Calculated properties

With HSE06@PBE, we obtain for rhombohedral Al2AsSb (#160) ((0001)-plane biaxial strain: +1.6%) a theoretical VBM–CBM gap of 0.84 eV. With GGA-PBEsol, we obtain for orthorhombic TiMoS5 (#31) (under 3 GPa) a ρ of 3.611 g/cm³, a mean nearest-neighbour distance of 2.202 angstrom, a minimum distance from S to its nearest neighbors of 2.064 angstrom, a largest S–ligand distance in the first coordination shell of 2.393 angstrom and a change in cell volume of -12.58 %. With AM05, we obtain for rock-salt HfN (Fm-3m) a K_0 of 291 GPa. Measurements on it find a bulk modulus of 260 GPa. With GGA-PBEsol, we obtain for monoclinic HfGe3O8 (#3) a formation energy from the elements of -2.19 eV per atom. With GGA-PBE, we obtain for monoclinic Co2Ni2ZnSn11 (#10) a net spin moment of 0.00 μB/atom. With r²SCAN, we obtain for trigonal W3Mo5N8 (#156) an electronic density of states near the Fermi level (within about 0.4 eV) of 0.352 states/eV per atom. Calculations on rhombohedral WMoS4 (#160) ((0001)-plane biaxial strain: +2.4%) with PBE+D3(BJ) yield an electron effective mass of 0.60 mₑ. With GGA-PBE, we obtain for monoclinic MgCdCo2O4 (#6) (remark: not the ground state) a ρ of 5.028 g/cm³, a mean nearest-neighbour distance of 2.004 angstrom, a unit cell dimension a of 5.402 angstrom, a lattice parameter b of 3.344 angstrom, a unit-cell parameter c of 5.823 angstrom and a conventional-cell β of 90.15 degrees. With GGA-PBE, we obtain for rhombohedral GaAlNSb (#160) a V/N of 18.4 Å3/atom. With GGA-PBE, we obtain for monoclinic PtCoNi2Ge2Si2 (#6) ((010)-plane biaxial strain: -1.5%, cell clamped out of plane) an electronic density of states near the Fermi level (within about 0.2 eV) of 0.303 states/eV per atom, a strain energy of 6.653 meV per atom and an average in-plane normal stress (+ tensile, − compressive) of -5.458 GPa. With PBE+D3(BJ), we obtain for MoVS4 (P-6m2) a V/N of 16.9 Å3/atom. With PET-OMat-S (machine-learned potential), we obtain for cubic LiMgAuSn (#216) a frequency of the lowest Γ-point optical mode (negative values denote imaginary frequencies) of 93.89 cm-1.